Simulation summary

## MnAg2CO2F6 (No. 2), start: HSE06
G₀W₀@HSE06 results
G0W0 quasiparticle band gap with an HSE06 starting point: 6.23 eV
minimum spin-conserving direct band gap (HSE06+G0W0): 6.24 eV
exchange splitting of the conduction band minimum from G0W0 on top of HSE06: 0.14 eV
exchange splitting of the valence band maximum from G0W0 on top of HSE06: 0.00 eV

## V3LaO6 (No. 14)
hybrid DFT (HSE06) results
magnetic moment: 0.0 μ_B/atom

## FeScC (No. 131), double counting: fixed, bands: pbesol, kelvin: 600
PBEsol+DMFT at 600 K with a fixed double counting, paramagnetic results
theoretical paramagnetic-phase band gap from dynamical mean-field theory: 0.0 eV
DMFT mass enhancement 1/Z: 2.51
DMFT electronic specific heat coefficient per formula unit: 19.3 mJ/(mol K²)
largest long-lived local moment along one axis in paramagnetic DMFT: 1.07 μB
max. local √⟨m_z²⟩ (DMFT): 1.99 μB

## Ti4Si (P-1)
DFT (r2SCAN) results
cell volume per atom: 16 A^3/atom

## AuGaHfO3 (P21/c)
DFT (r2SCAN) results
volumetric mass density: 10.45 g/cc
energy relative to competing phases: 63 meV per atom
cohesive energy per atom: 5.97 eV atom⁻¹
density of states at the Fermi energy: 0.03 per eV per atom

## IrZr4Si4 (No. 12)
DFT (r2SCAN) results
volumetric mass density: 7.20 g/cc
energy relative to competing phases: 2 meV per atom
cohesive energy per atom: 6.45 eV atom⁻¹
density of states at the Fermi energy: 0.31 per eV per atom

## Zr2Mn2YLi3N6 (010) (No. 7)
DFT (r2SCAN) results
surface energy γ: 1.7 J/m2

## Ga2PtCoO6 (No. 142)
r2SCAN+U results
cell volume per atom: 11 A^3/atom